CdZnTe2 in P-4m2 by HSE06 => calculated minimum direct band gap 1.82 eV, calculated Eg^SOC 1.52 eV
Zn2HfO4 in C2/m by B3LYP => formation energy -2.54 eV/atom
Sr6YGa(BO3)6 in R-3 by HSE06 => formation energy -2.91 eV/atom
Li2HgGeO4 in I-42m by derived from AMSET without the carriers' screening of phonons (r2SCAN's bands fitted to HSE06's, with spin-orbit coupling), and from the phonons' Boltzmann equation (r2SCAN+rVV10) => peak n-type ZT at 600 K with the lattice thermal conductivity scaled from 300 K 0.053
HoPtAl in Pnma by r2SCAN => calculated density 11.13 g/cm3, signed distance to the hull of all other phases (positive above) -74 meV per atom, Fermi-level density of states 0.42 per eV per atom
PrNdSb4 in C2/m by PBEsol => non-f band gap (PBEsol, valence from the Hubbard-I limit) 0.0 eV
Sr2Zn3O5 in Immm by r2SCAN => formation energy -2.10 eV/atom
Sc4TaN5 in P6_3/mmc, (10-17) facet by r2SCAN => surface energy γ 2.53 J/m2
SrNi4O8 in R-3m by r2SCANh => calculated E_gap 1.19 eV
Mn3MoO6 in R-3 by r2SCAN+U => calculated density 5.03 g/cm3, signed distance to the hull of all other phases (positive above) 63 meV per atom
Mg2AsN3 in Cmc2_1 by r2SCAN => calculated density 3.83 g/cm3, signed distance to the hull of all other phases (positive above) -139 meV per atom, energy of cohesion 4.10 eV/atom
Cd3Se2S in Cc by r2SCAN+rVV10 => bulk modulus B0 57 GPa
AlHf4N3 in P6_3/mmc by phonons alone in r2SCAN, at 300 K => electron λ_mfp (300 K, r2SCAN) 5.9 nm
chalcopyrite ZnSnP2 in I-42d by HSE06 => maximum directional lattice thermal conductivity κ_lat at room temperature (BTE with HSE06 force constants) 39.02 W m⁻¹ K⁻¹, HSE06 gain in phonon thermal conductivity at room temperature on removing isotope scattering 12.7 %
InTe5 in P-1 by r2SCAN => formation energy -0.11 eV/atom
Hf3SnO8 in P2, temperature: 300, grain: 1 by r2SCAN => c-axis lattice thermal conductivity at room temperature from the Boltzmann transport equation with r2SCAN 12.74 W m⁻¹ K⁻¹